Computed values

gaseous diethylamine (HNEt2), C atom (bonded to 2 H, N and C; one of 2 alike), isolated molecule by r2SCAN on r2SCAN+rVV10 geometries → ground-state q$_{Bader}$(C) 0.37 e, atoms-in-molecules (AIM) charge on C with the core vacancy present and its charge counted -0.76 e
bare monoclinic-phase HfO$_{2}$ ($\bar{1}$11) substrate, C atom (bonded to 3 H and N; C-N 1.46 Å) of intact adsorbed Hf(NMe2)4, at a coverage of 0.76/nm² by r2SCAN on r2SCAN+rVV10 geometries → ground-state q$_{Bader}$(C) 0.30 e, atoms-in-molecules (AIM) charge on C with the core vacancy present and its charge counted -0.79 e, screening electrons gained by the adsorbate with the core hole (Bader count, which overstates charge transfer) 0.16
adsorbate-free Co(0001), C atom (in CH3Ga; bonded to 3 H and Ga) of reacted GaMe3 (split into CH3Ga (on Co) and 2 × CH3 (on Co)), at a coverage of 1.19/nm² by r2SCAN on r2SCAN+rVV10 geometries (remark: other products may be lower) → ground-state q$_{Bader}$(C) -0.47 e
amorphous SiO$_{2}$ with a surface OH density of 4.1 nm⁻², C atom (in a molecule with no bond to the surface; bonded to 2 H and 2 C; one of 2 alike) of intact adsorbed tricarbonyl(1,3-cyclohexadiene)ruthenium, at a coverage of 0.69/nm² by r2SCAN on r2SCAN+rVV10 geometries (remark: one small patch, and a learned potential made the glass; the surface is metastable, as it has a lower form) → ground-state q$_{Bader}$(C) 0.01 e, atoms-in-molecules (AIM) charge on C with the core vacancy present and its charge counted -1.08 e, screening electrons gained by the adsorbate with the core hole (Bader count, which overstates charge transfer) 0.05, initial-state ΔBE(C 1s) range across like atoms (max − min) 0.06 eV
adsorbate-free Ru(0001), C atom (bonded to H and 2 C, and to Ru of the surface) of intact adsorbed hexafluoroacetylacetone (enol), at a coverage of 0.99/nm² by r2SCAN on r2SCAN+rVV10 geometries → ground-state q$_{Bader}$(C) -0.15 e, atoms-in-molecules (AIM) charge on C with the core vacancy present and its charge counted -1.16 e, screening electrons gained by the adsorbate with the core hole (Bader count, which overstates charge transfer) 0.85
amorphous Al$_{2}$O$_{3}$ with a surface OH density of 7.2 nm⁻², C atom (in a molecule with no bond to the surface; bonded to H, C and S; one of 2 alike) of intact adsorbed thiophene, at a coverage of 0.90/nm² by r2SCAN on r2SCAN+rVV10 geometries (remark: one small patch, and a learned potential made the glass; the surface is metastable, as it has a lower form; a bond of the surface opens) → ground-state q$_{Bader}$(C) -0.37 e, atoms-in-molecules (AIM) charge on C with the core vacancy present and its charge counted -1.29 e, screening electrons gained by the adsorbate with the core hole (Bader count, which overstates charge transfer) 0.09, initial-state ΔBE(C 1s) range across like atoms (max − min) 0.22 eV
gaseous tris(dimethylamido)(isopropyl)tin (Sn(iPr)(NMe2)3), C atom (bonded to 3 H and N; one of 6 alike), isolated molecule by r2SCAN on r2SCAN+rVV10 geometries → ground-state q$_{Bader}$(C) 0.33 e, atoms-in-molecules (AIM) charge on C with the core vacancy present and its charge counted -0.75 e, initial-state ΔBE(C 1s) range across like atoms (max − min) 0.18 eV
bare Al(111), C atom (in C2H5; bonded to 3 H and C) of reacted ZnEt2 (split into C2H5Zn (on Al) and C2H5 (on Al)), coverage 0.91 per nm² by r2SCAN on r2SCAN+rVV10 geometries (remark: other products may be lower) → ground-state q$_{Bader}$(C) -0.02 e, atoms-in-molecules (AIM) charge on C with the core vacancy present and its charge counted -1.12 e, screening electrons gained by the adsorbate with the core hole (Bader count, which overstates charge transfer) 0.49
adsorbate-free Mo(110), C atom (in C4F4; bonded to C and F, and to 3 Mo of the surface) of reacted hexafluorobutadiene (split into C4F4 (on Mo) and 2 × F (on Mo)), at a coverage of 0.89/nm² by r2SCAN on r2SCAN+rVV10 geometries (remark: other products may be lower) → ground-state q$_{Bader}$(C) 0.00 e, atoms-in-molecules (AIM) charge on C with the core vacancy present and its charge counted -0.68 e, screening electrons gained by the adsorbate with the core hole (Bader count, which overstates charge transfer) 0.94
bare CoSi2(111), ending in a Si-Co-Si trilayer, C atom (in C8H21N2Si; bonded to 3 H and C; one of 6 alike) of reacted SiH2(NHtBu)2 (split into C8H21N2Si (on Co and Si) and H (on Co and Si)), coverage 0.91 per nm² by r2SCAN on r2SCAN+rVV10 geometries (remark: other products may be lower) → ground-state q$_{Bader}$(C) 0.00 e, atoms-in-molecules (AIM) charge on C with the core vacancy present and its charge counted -1.11 e, screening electrons gained by the adsorbate with the core hole (Bader count, which overstates charge transfer) 0.42, initial-state ΔBE(C 1s) range across like atoms (max − min) 0.46 eV
Ge(100)-p(2×2) (clean, buckled dimers), C atom (in CO; bonded to O, and to Ge of the surface) of reacted Mo(CO)6 (split into C5MoO5 (on Ge) and CO (on Ge)), at a coverage of 0.78/nm² by r2SCAN on r2SCAN+rVV10 geometries (remark: other products may be lower) → ground-state q$_{Bader}$(C) 0.91 e
bare Rh(111), C atom (in C2H6N; bonded to 3 H and N; one of 2 alike) of reacted Sn(NMe2)4 (split into C6H18N3Sn (on Rh) and C2H6N (on Rh)), coverage 1.01 per nm² by r2SCAN on r2SCAN+rVV10 geometries (remark: other products may be lower) → ground-state q$_{Bader}$(C) 0.34 e, atoms-in-molecules (AIM) charge on C with the core vacancy present and its charge counted -0.76 e, screening electrons gained by the adsorbate with the core hole (Bader count, which overstates charge transfer) 0.66
pristine NiAl(110), C atom (bonded to 3 H and C) of intact adsorbed HNEtMe, at a coverage of 1.08/nm² by r2SCAN on r2SCAN+rVV10 geometries (remark: the hole is probably overscreened in this small cell; a charge-transfer final state, so the main line may lie higher) → atoms-in-molecules (AIM) charge on C with the core vacancy present and its charge counted -1.15 e, screening electrons gained by the adsorbate with the core hole (Bader count, which overstates charge transfer) 0.47
4H-SiC (P63mc), interstitial C next to interstitial N, 4H polytype, charge +1, on the Si site with 4 C at 1.89 to 1.90 Å and the C site with 4 Si at 1.88 to 1.90 Å by r2SCAN → average partial charge from Bader analysis of 2 carbon atoms 3.9 Å away from the defect center -2.73 e
pristine AlN(10$\bar{1}$0), C atom (in C2H6Al; bonded to 3 H and Al, and to Al of the surface) of reacted AlMe3 (split into C2H6Al (on Al and N) and CH3 (on Al)), at a coverage of 1.08/nm² by r2SCAN on r2SCAN+rVV10 geometries (remark: other products may be lower) → ground-state q$_{Bader}$(C) -0.96 e, atoms-in-molecules (AIM) charge on C with the core vacancy present and its charge counted -1.48 e, screening electrons gained by the adsorbate with the core hole (Bader count, which overstates charge transfer) 0.17
gaseous thiophene, C atom (bonded to H, C and S; one of 2 alike), isolated, in vacuum by r2SCAN on r2SCAN+rVV10 geometries → ground-state q$_{Bader}$(C) -0.34 e, atoms-in-molecules (AIM) charge on C with the core vacancy present and its charge counted -1.28 e
pristine RuAl(110), C atom (bonded to H, 2 C and Hf) of intact adsorbed HfCp(NMe2)3, at a coverage of 1.00/nm² by r2SCAN on r2SCAN+rVV10 geometries (remark: partly dissociated, with a bond stretched by over 18%; at best metastable, as a reacted form is lower) → ground-state q$_{Bader}$(C) -0.52 e, atoms-in-molecules (AIM) charge on C with the core vacancy present and its charge counted -1.24 e, screening electrons gained by the adsorbate with the core hole (Bader count, which overstates charge transfer) 0.77
adsorbate-free W(110), C atom (in C3H9Si; bonded to 3 H and Si, and to W of the surface; one of 2 alike) of reacted SiMe3Cl (split into C3H9Si (on W) and Cl (on W)), at a coverage of 0.88/nm² by r2SCAN on r2SCAN+rVV10 geometries (remark: other products may be lower) → ground-state q$_{Bader}$(C) -0.80 e, atoms-in-molecules (AIM) charge on C with the core vacancy present and its charge counted -1.41 e, screening electrons gained by the adsorbate with the core hole (Bader count, which overstates charge transfer) 0.59
H-terminated Si(111) (one H per top-layer Si atom), C atom (in C2H5O2; bonded to 3 H and C) of reacted acetic acid (turned into C2H5O2 (with H from the slab, on Si)), at a coverage of 0.87/nm² by r2SCAN on r2SCAN+rVV10 geometries (remark: other products may be lower) → ground-state q$_{Bader}$(C) 0.02 e, atoms-in-molecules (AIM) charge on C with the core vacancy present and its charge counted -1.10 e, screening electrons gained by the adsorbate with the core hole (Bader count, which overstates charge transfer) 0.11
gaseous vinyltrimethylsilane (SiMe3(vinyl)), C atom (bonded to 2 H and C), isolated, in vacuum by r2SCAN on r2SCAN+rVV10 geometries → ground-state q$_{Bader}$(C) -0.20 e, atoms-in-molecules (AIM) charge on C with the core vacancy present and its charge counted -1.17 e
Si$_{2}$Ti (Fddd), interstitial carbon (C$_\text{i}$) diffusion, with a the shortest axis and c the longest, at the highest saddle for diffusion along [100], C next to 3 Si and 2 Ti by r2SCAN → q$_{Bader}$(C) -2.35 e, C Bader volume 13.2 Å3
bare monoclinic-phase ZrO$_{2}$ ($\bar{1}$11) substrate, C atom (in C4F4; bonded to F and C, and to O of the surface) of reacted hexafluorobutadiene (split into C4F4 (on O and Zr) and 2 × F (on Zr)), at a coverage of 0.75/nm² by r2SCAN on r2SCAN+rVV10 geometries (remark: other products may be lower) → ground-state q$_{Bader}$(C) 1.60 e
AsIn (F$\bar{4}$3m), C substituting for As at the (110) antiphase boundary, laterally displaced from the ideal structure, net charge -1 e (e > 0) by r2SCAN → Bader charge of C at the site nearest the fault plane -1.22 e, d$_{NN}$(C), site closest to fault plane 2.017 Å, net atomic charge of C from Bader analysis, far from the fault -1.36 e, C nearest-neighbour distance far from the fault plane 2.231 Å
pristine β-Ga$_{2}$O$_{3}$(010), C atom (in C5HF6O2; bonded to O and 2 C) of reacted hexafluoroacetylacetone (enol) (split into C5HF6O2 (on Ga and O) and H (on O)), at a coverage of 0.73/nm² by r2SCAN on r2SCAN+rVV10 geometries (remark: the surface is metastable, as it has a lower form; other products may be lower) → ground-state q$_{Bader}$(C) 1.01 e
adsorbate-free Cu(111), C atom (bonded to 3 H and C) of intact adsorbed MeCHO, at a coverage of 1.14/nm² by r2SCAN on r2SCAN+rVV10 geometries → ground-state q$_{Bader}$(C) 0.00 e
gaseous acetylene (C2H2), C atom (bonded to H and C; one of 2 alike), isolated, in vacuum by r2SCAN on r2SCAN+rVV10 geometries → ground-state q$_{Bader}$(C) -0.74 e, atoms-in-molecules (AIM) charge on C with the core vacancy present and its charge counted -1.20 e
gaseous ethylmethylamine (HNEtMe), C atom (bonded to 3 H and N), isolated, in vacuum by r2SCAN on r2SCAN+rVV10 geometries → ground-state q$_{Bader}$(C) 0.40 e, atoms-in-molecules (AIM) charge on C with the core vacancy present and its charge counted -0.73 e
anatase TiO$_{2}$(001) hydroxylated to 4.7 terminal OH groups/nm², C atom (in C5H16NSi, which has no bond to the surface; bonded to 3 H and N; one of 2 alike) of reacted SiMe3(NMe2) (turned into C5H16NSi (with H from the slab, with no bond to the surface)), at a coverage of 0.78/nm² by r2SCAN on r2SCAN+rVV10 geometries (remark: the real surface's full reconstruction is left out; other products may be lower) → ground-state q$_{Bader}$(C) 0.27 e, atoms-in-molecules (AIM) charge on C with the core vacancy present and its charge counted -0.80 e, screening electrons gained by the adsorbate with the core hole (Bader count, which overstates charge transfer) 0.07
Ni$_{2}$Si (Pnma), interstitial carbon (C$_\text{i}$) diffusion, at the highest-energy saddle point for 3D diffusion, C coordinated by 3 Ni and 1 Si by r2SCAN → q$_{Bader}$(C) -1.33 e, C Bader volume 9.4 Å3
IrSi (Pnma), interstitial carbon (C$_\text{i}$) diffusion, highest-lying saddle configuration for diffusion in 3D, carbon neighboured by 3 Si and 1 Ir, host silicon dislodged from lattice sites by r2SCAN → q$_{Bader}$(C) -1.93 e, C Bader volume 11.8 Å3
pristine β-Si$_{3}$N$_{4}$(0001), C atom (in CH3O; bonded to 3 H and O) of reacted MeOH (split into CH3O (on Si) and H (on N)), at a coverage of 0.67/nm² by r2SCAN on r2SCAN+rVV10 geometries (remark: the surface is metastable, as it has a lower form; other products may be lower) → ground-state q$_{Bader}$(C) 0.44 e, atoms-in-molecules (AIM) charge on C with the core vacancy present and its charge counted -0.53 e, screening electrons gained by the adsorbate with the core hole (Bader count, which overstates charge transfer) 0.14
hydroxylated (0001) slab of wurtzite ZnO (bridging OH: 5.6 nm⁻²), C atom (in C5H7O2; bonded to 3 H and C; one of 2 alike) of reacted acetylacetone (enol) (split into C5H7O2 (on Zn) and H (on O)), at a coverage of 0.92/nm² by r2SCAN on r2SCAN+rVV10 geometries (remark: the slab has an unscreened polarization field; other products may be lower) → ground-state q$_{Bader}$(C) 0.01 e, atoms-in-molecules (AIM) charge on C with the core vacancy present and its charge counted -1.11 e, screening electrons gained by the adsorbate with the core hole (Bader count, which overstates charge transfer) 0.13, initial-state ΔBE(C 1s) range across like atoms (max − min) 0.05 eV